Simulation summary

r2SCAN meta-GGA gives GeSiN$_{2}$O in Cm (-2.25% equibiaxial strain in (100)) a CBM effective mass of 0.42 m_e. PBEsol+D3 predicts that LiAgGa$_{2}$S$_{4}$ in I-42m (-1.2% equibiaxial strain in (001)) (remark: doubtful) has a hole effective mass m$_{h}$* harmonically averaged over directions of 0.826 m_e.